DFT results

According to r²SCAN, the neutral La vacancy (V_La) in tetragonal RuMgLaBaO6 (space group I-4, No. 82) (in the lanthanum-rich limit) has a formation energy of 10.99 eV.
At the r2SCAN+rVV10 level, the neutral Bi vacancy (V_Bi) in galenobismutite (Bi2PbS4) (in the bismuth-rich limit) shows a formation energy of 2.97 eV.
According to r²SCAN, a neutral O vacancy in BaHfSi3O9 (space group P-6c2) (O-rich) has a formation energy of 5.91 eV.
According to r²SCAN, a neutral Zn vacancy in L10 PtZn (space group P4/mmm) (Zn-rich) has a formation energy of 1.83 eV.